Simulation summary

Calculations on a (100) slab of SrPd2InSn (~9 Å thick, indexed on the ordered crystal's axes, outermost Sn replaced by Si) with PBEsol yield a density of states within about 0.2 eV of the Fermi level of 0.584 states/eV per atom. With r²SCAN+SOC, we obtain for MgTiAu4(110) surface (space group No. 123) (4.8 Å thick layer) a work function of 4.59 eV. Calculations on a sheet of As2S2Se (space group P21/c) (1 layer) with GLLB-SC yield a calculated band gap of 3.53 eV. As measured, bulk As2S2Se (amorphous) has an optical gap of 1.79 eV (298 K, photon energy where absorption coefficient is about 8 cm-1, optical transmission). With r2SCAN, we obtain for O_{C} (next to 6 Hf) in Hf4Zr3C2N5 (space group No. 107) (25% O doping) a density of states within about 0.4 eV of the Fermi level of 0.288 states/eV per atom. Calculations on Ge substituting for Ga in GaBP2 (space group Pmc21) (1 in 8) with PBEsol yield a substitution energy of 1.26 eV. With HSE06, we obtain for SnGeS2Se2 (space group No. 11) a calculated widest gap near the Fermi level of 1.140 eV and a calculated gap between filled and empty levels of 1.140 eV. With r2SCAN, we obtain for Ba2Sr2SeTe3 (space group No. 65) a transverse speed of sound in a polycrystal of 2.088 km/s and an elastic Debye temperature of 203.1 K. Calculations on tetragonal BaWO4 with r2SCAN yield a formation energy of -2.88 eV/atom. When it is measured, the formation enthalpy is -407.7 kcal/mol (298 K).